formula, space group, functional, remark, result
RbMnTiSe3, No. 11, r2SCAN+rVV10, -, largest spin moment within a sphere 3.93 μB
CsLuTe3O8, No. 148, r2SCAN, -, mean Bader charge (Cs) 0.89 e; mean Bader charge (Lu) 2.30 e; mean Bader charge (Te) 2.35 e; mean Bader charge (O) -1.28 e
TaTe2Br2, No. 12, r2SCAN+rVV10, -, states at Fermi level with spin-orbit coupling 0.10 per eV per atom
Ba2Ga, No. 139, r2SCAN+rVV10, "metallic, and in good metals electrons carry most of the heat", electronic thermal conductivity by Wiedemann Franz at 300 K (PBEsol) 21 W/(m K); bulk over shear modulus 1.61; longitudinal sound speed 2.52 km/s; transverse sound speed 1.47 km/s; mean sound speed 1.63 km/s; Debye temperature 139 K; minimum lattice thermal conductivity 0.25 W/(m K)
Ti2AgZn, No. 99, r2SCAN, -, "electrons per atom (filled shells, Ti 3d) 3.0; band centre from the Fermi level (filled shells, Ti 3d) -1.41 eV; electrons per atom (filled shells, Ag 4d) 9.8; band centre from the Fermi level (filled shells, Ag 4d) -5.29 eV; electrons per atom (filled shells, Zn 3d) 10; band centre from the Fermi level (filled shells, Zn 3d) -7.58 eV"
VO(SO4)·5H2O, Pmn21, HSE06, -, computed least direct gap 4.90 eV
RbPu2F7, Cmmm, r2SCAN+U, -, volume 20 Å³ per atom
MgPd5Ag4, No. 123, r2SCAN, "metallic, and in good metals electrons carry most of the heat", bulk over shear modulus 3.82; longitudinal sound speed 4.14 km/s; transverse sound speed 1.82 km/s; mean sound speed 2.06 km/s; Debye temperature 243 K; minimum lattice thermal conductivity 0.68 W/(m K)
Ag6CrF12, No. 148, r2SCAN, -, magnetic moment 0.0 μB per atom
CsEuBrCl2, No. 127, r2SCAN+rVV10, -, electron mass (in the ab plane) 0.83 m_e; electron mass (along c) 0.44 m_e
YSc2Se, No. 63, r2SCAN, -, mean Bader charge (Y) 1.04 e; mean Bader charge (Sc) 0.38 e; mean Bader charge (Se) -1.79 e
Ra2PrNbO6, No. 12, r2SCAN, -, electron density of states mass 1.4 m_e; effective density of conduction states at 300 K 4.2e+19 per cm³; distance to the next conduction band 0.66 eV; hole mass 3.8 m_e; hole density of states mass 12 m_e; effective density of valence states at 300 K 1.1e+21 per cm³
Hf2ZrB6, No. 191, r2SCAN, -, nearest neighbours (B–B) 1.80 Å; nearest neighbours (Hf–B) 2.52 Å; nearest neighbours (Zr–B) 2.53 Å
CaZrZn2, No. 123, r2SCAN, -, bulk modulus 66 GPa
Be2SnSiAs4, I-4, r2SCAN, -, elastic constant (C16) 0.5 GPa
RbAgThSe3, No. 63, r2SCAN+rVV10, -, energy above hull 0.0 meV/atom; cohesive energy 4.60 eV/atom; density 6.23 g/cm³; formation energy with spin-orbit coupling -1.518 eV/atom